First-principles data

r²SCAN predicts that Y₅In₃O₁₂ (space group P1, No. 1) has a formation energy of -3.07 eV/atom.
PBEsol predicts that Re2MoO9 (space group P-3m1) has a formation energy of -1.78 eV/atom.
MACE-MPA-0 (machine-learned potential) gives AlVC₂ (space group P3m1, No. 156) a formation energy of 0.05 eV/atom.
PBEsol predicts that SnSi (space group Pmma, No. 51) (remark: doubtful: it includes the strain energy of another functional's geometry) has a formation energy of 0.15 eV/atom.
PET-OMat-S (machine-learned potential) predicts that Ga3AlP2As2 (space group Pm) has a formation energy of -0.41 eV/atom.
PBE predicts that MgZnO₂ (space group R3̄m, No. 166) has a formation energy of -2.01 eV/atom.
LDA predicts that wurtzite AlSb (space group P63mc) (remark: doubtful: it includes the strain energy of another functional's geometry) has a formation energy of -0.14 eV/atom. Experimentally, AlSb (cubic, F-43m) has a formation enthalpy of -50.2 kJ/mol (298 K).
r²SCAN predicts that Ti₂TaVSi₈ (space group C222, No. 21) (remark: doubtful: it includes the strain energy of another functional's geometry) has a formation energy of -0.47 eV/atom.
PBE+D3(BJ) gives a nanosheet of PtPdTe₂Se₂ (space group Pm, No. 6) (number of layers: 1) a formation energy of -0.11 eV/atom.
PBE predicts that TaAg₄W₃ (space group Im3̄m, No. 229) has a formation energy of 1.04 eV/atom.
LDA gives a nanosheet of MoSeTe (space group P6₃mc, No. 186) (number of layers: 1) (remark: doubtful: it includes the strain energy of another functional's geometry) a formation energy of -0.40 eV/atom.
r²SCAN predicts that NiO8ICl (space group R3) (remark: doubtful: it includes the strain energy of another functional's geometry) has a formation energy of -0.18 eV/atom.